Calculated properties

Na₂CaNpO₄ (sodium calcium neptunium oxide) (P2/m) / HSE06 hybrid DFT / calculated VBM–CBM gap 3.1 eV
CaLaGa₃OS₆ (P2₁) / HSE06 hybrid DFT / calculated VBM–CBM gap 3.8 eV